Q: What does hybrid DFT (HSE06) give for ordered Hf0.75Ti0.25Se2 [P1, #1]?
A: The mean distance from Ti to its 7 nearest neighbours is 2.655 Å.

Q: What does r2SCAN+D3(BJ) give for ordered Hf0.25Ti0.75Br2.5I0.5 [Cm, #8] (remark: doubtful)?
A: The mean distance from Ti to its 7 nearest neighbours is 2.684 Å and the mean distance from Hf to its 7 nearest neighbours is 2.734 Å.